Calculated properties

Calculations on FeO3 (Im-3, No. 204) with r²SCAN yield a volume of 9.8 Å3/atom.
With r²SCAN+rVV10, we obtain for AlCd4PTe4 (P3, No. 143) a magnetic moment per atom of 0.00 Bohr magnetons per atom.
Calculations on BeGe2P2 (P21, No. 4) with r²SCAN+rVV10 yield an E_form of -0.23 eV/atom.
Calculations on In2MnZnCu2O6 (Pm, No. 6) with r²SCAN+U yield a Young's modulus E of 97 GPa.
Calculations on the (10-1) surface plane of CdSrCs2I6 (P21/c, No. 14) with r²SCAN+rVV10 yield a surface energy per unit area of 0.24 J m-2.
With r²SCAN, we obtain for Zr2SrO5 (C2/m, No. 12) a magnetic moment per atom of 0.00 Bohr magnetons per atom.
With r²SCAN, we obtain for N3O15Zr4P2F11 (P1, No. 1) a magnetic moment per atom of 0.00 Bohr magnetons per atom.
With r²SCAN, we obtain for MoMn3C (Pm-3m) a theoretical density of 8.10 g cm⁻³, a ΔE vs. competing phases of 241 meV/atom, a cohesive energy of 4.42 eV/atom and an electronic density of states at the Fermi level N(E_F) of 0.49 per eV per atom.
Calculations on LiCuIn2Te4 (I-4) with r²SCAN+rVV10 yield an E_form of -0.53 eV/atom.
Calculations on Rh3Co2Fe (Cmmm, No. 65) (double counting: fixed, bands: pbesol, kelvin: 600) with PBEsol+DMFT at 600 K with a fixed double counting yield a relative DMFT spectral weight of the magnetic ions at the poorer gap edge (taken as 0 for no gap or a gap set by a wide band) of 0.00 % and an average long-lived magnetic moment of the Fe atoms from DMFT of 2.78 μB.
Calculations on GeBPO5 (P21/c) with r²SCAN+rVV10 yield a magnetic moment per atom of 0.00 Bohr magnetons per atom.
With r²SCAN+U, we obtain for ZrCrCoO5 (P21/c, No. 14) a ΔE vs. competing phases of 78 meV/atom.
With r²SCAN+rVV10, we obtain for AsTeO4Br (I4/mmm, No. 139) a theoretical density of 4.08 g cm⁻³, a ΔE vs. competing phases of 71 meV/atom and a cohesive energy of 3.64 eV/atom.
With the RPA on a reaction (on r²SCAN's orbitals, with some energies from r²SCAN), we obtain for VCuO2 (R-3m, No. 166) (reaction: anode_Li) (remark: from its rivals) a RPA average voltage vs. Li down to 0.05 V of 1.05 V.
Calculations on BiCrTb3Nd3Te (P-6, No. 174) with PBEsol yield a modulus of elasticity in shear of 30 GPa and a Young's modulus E of 76 GPa.
With r²SCAN, we obtain for BCN (P2/m, No. 10) a volume of 5.8 Å3/atom.